[transition-state theory on RPBE//r2SCAN+rVV10] clean Si(001)-(2×1) terraces separated by rebonded SB steps, reaction SiH4(g) → SiH3* + H* (dissociative adsorption) at the two atoms of the upper terrace's last dimer (bare Si and bare Si), 4.73 nm² supercell (remark: r2SCAN+rVV10 missed its lab check on barriers; the steps were kept buckled, though a level form with spins is lower in some methods): log10 of the rate of crossing the barrier in s⁻¹ (from the gas at 1 Torr, per free site, 400 °C) = 0.2, log10 of the rate of crossing the barrier in s⁻¹ (from the gas at 1 Torr, per free site, 600 °C) = 0.9, log10 of the rate of crossing the barrier in s⁻¹ (from the gas at 1 Torr, per free site, 800 °C) = 1.3, log10 of the rate of crossing the barrier in s⁻¹ (from the gas at 1 Torr, per free site, 1000 °C) = 1.7
[transition-state theory on HSE06-D3(BJ)//r2SCAN+rVV10] OH-functionalized amorphous SiO2 at 4.1 OH/nm², etch step (*O)2SiF2 + Cl2(g) → (*O)SiClF2 + *OCl (Cl2 breaking the Si-O back bond; once the site has reacted with 1 HF), 1.45 nm² slab cell, reaction at the Si with starting bonds of 1.57 and 1.58 Å to F and 1.61 and 1.61 Å to O, of which the 1.61 Å one is cleaved (remark: r2SCAN+rVV10 missed its lab check on barriers; a lower path may exist; one patch of a glass that a learned potential made; one site of one small amorphous model; the surface is metastable, as it has a lower form): log10 of the rate of crossing the barrier in s⁻¹ (from the gas at 1 Torr, per free site, 25 °C) = -45.7, log10 of the rate of crossing the barrier in s⁻¹ (from the gas at 1 Torr, per free site, 250 °C) = -25.2, log10 of the rate of crossing the barrier in s⁻¹ (from the gas at 1 Torr, per free site, 600 °C) = -14.2, log10 of the rate constant of crossing the barrier in s⁻¹ (from the adsorbed state, 25 °C) = -41.5, log10 of the rate constant of crossing the barrier in s⁻¹ (from the adsorbed state, 250 °C) = -18.7, log10 of the rate constant of crossing the barrier in s⁻¹ (from the adsorbed state, 600 °C) = -6.6